Calculated properties

C10H6O6 (space group C2/c) was studied in r²SCAN+rVV10, where its nearest neighbours (H–O) equals 1.01 Å, its nearest neighbours (C–H) equals 1.08 Å, its nearest neighbours (C–O) equals 1.24 Å and its nearest neighbours (C–C) equals 1.35 Å.

TlSmSiSe₄ (space group No. 11) was studied in HSE06 (remark: 4f levels left out), where its theoretical band gap equals 2.51 eV.